RbLaW2O8 (rubidium lanthanum tungstate) (C2/m), Rb-on-La antisite, at the allowed chemical potentials that minimize its formation energy
functional: r²SCAN with HSE06 band edges
ΔE_f(q = -1) with the Fermi energy at the VBM: 5.43 eV
ΔE_f(q = -2) with the Fermi energy at the VBM: 6.61 eV

Ba2HfO4 (I4/mmm), Al-on-Hf substitution, at the allowed chemical potentials that minimize its formation energy
functional: r²SCAN with HSE06 band edges
remark: further charges may be stable
ΔE_f(q = 0) with the Fermi energy at the VBM: 1.41 eV
ΔE_f(q = -1) with the Fermi energy at the VBM: 2.46 eV

MgCd3Te4 (Amm2), interstitial Cd, in the growth that favours it most
functional: r²SCAN+rVV10 with HSE06 band edges
remark: further charges may be stable
ΔE_f(q = +2) with the Fermi energy at the VBM: -0.97 eV
ΔE_f(q = +1) with the Fermi energy at the VBM: 0.64 eV
ΔE_f(q = 0) with the Fermi energy at the VBM: 1.99 eV

double perovskite Ba2ZnMoO6, missing Mo atom, at the allowed chemical potentials that minimize its formation energy
functional: r²SCAN with HSE06 band edges
ΔE_f(q = +2) with the Fermi energy at the VBM: 2.82 eV

cesium bismuth bromide perovskite, Gd-on-Bi substitution, at the allowed chemical potentials that minimize its formation energy
functional: r²SCAN+rVV10 with HSE06 band edges
remark: further charges may be stable
ΔE_f(q = 0) with the Fermi energy at the VBM: 0.12 eV

Hf3TiO8 (P-1), Hf-on-Ti antisite, at the allowed chemical potentials that minimize its formation energy
functional: r²SCAN with HSE06 band edges
remark: further charges may be stable; Its formation energy is below zero at every Fermi level, so either the crystal takes up this defect in bulk, or a competing phase that would limit it isn't listed
ΔE_f(q = 0) with the Fermi energy at the VBM: -0.23 eV

SrSb2F12 (P-1), Cr on Sb's site, in the growth that favours it most
functional: r²SCAN+rVV10 with HSE06 band edges
ΔE_f(q = 0) with the Fermi energy at the VBM: 0.23 eV

CaGa2O4 (calcium gallate) (Pna21), O self-interstitial, at the allowed chemical potentials that minimize its formation energy
functional: r²SCAN with HSE06 band edges
ΔE_f(q = +2) with the Fermi energy at the VBM: 0.48 eV

Bi2Ti4O11 (C2/c), Sn on Bi's site, in the growth that favours it most
functional: r²SCAN with HSE06 band edges
ΔE_f(q = +1) with the Fermi energy at the VBM: -0.50 eV

double perovskite Sr2ScSbO6 (P21/c), Co-on-Sc substitution, at the allowed chemical potentials that minimize its formation energy
functional: r²SCAN with HSE06 band edges
remark: further charges may be stable
ΔE_f(q = +4) with the Fermi energy at the VBM: -1.52 eV
ΔE_f(q = +2) with the Fermi energy at the VBM: -1.31 eV
ΔE_f(q = +1) with the Fermi energy at the VBM: -0.64 eV

YOF (yttrium oxyfluoride) (P21/c), O-on-F antisite, at the allowed chemical potentials that minimize its formation energy
functional: r²SCAN with HSE06 band edges
ΔE_f(q = 0) with the Fermi energy at the VBM: 1.62 eV
ΔE_f(q = -1) with the Fermi energy at the VBM: 2.97 eV

Bi12SnO20 (I23), O self-interstitial, at the allowed chemical potentials that minimize its formation energy
functional: r²SCAN with HSE06 band edges
remark: further charges may be stable
ΔE_f(q = +2) with the Fermi energy at the VBM: -0.02 eV

YSc2N3 (P-3m1), Sc self-interstitial, at the allowed chemical potentials that minimize its formation energy
functional: r²SCAN with HSE06 band edges
remark: further charges may be stable
ΔE_f(q = +3) with the Fermi energy at the VBM: 1.84 eV
ΔE_f(q = +2) with the Fermi energy at the VBM: 2.75 eV

Zn3Mo2O9 (P21/m), Nb-on-Mo substitution, lattice site 2e (0.83, 0.25, 0.28), growth environment where the defect forms most readily
functional: r²SCAN with HSE06 band edges
remark: further charges may be stable
ΔE_f(q = 0) with the Fermi energy at the VBM: 2.42 eV
ΔE_f(q = -1) with the Fermi energy at the VBM: 3.36 eV

1:2 ordered perovskite barium magnesium niobate, F-on-O substitution, 6i site at (0.17, 0.83, 0.67), under the growth conditions most favorable for the defect
functional: r²SCAN with HSE06 band edges
remark: further charges may be stable
ΔE_f(q = 0) with the Fermi energy at the VBM: 0.54 eV

Na2BeB2O5 (C2/c), B self-interstitial, at the allowed chemical potentials that minimize its formation energy
functional: r²SCAN with HSE06 band edges
remark: further charges may be stable
ΔE_f(q = +3) with the Fermi energy at the VBM: -6.72 eV
ΔE_f(q = +1) with the Fermi energy at the VBM: -0.27 eV
ΔE_f(q = 0) with the Fermi energy at the VBM: 4.36 eV
ΔE_f(q = -1) with the Fermi energy at the VBM: 9.31 eV
ΔE_f(q = -2) with the Fermi energy at the VBM: 16.36 eV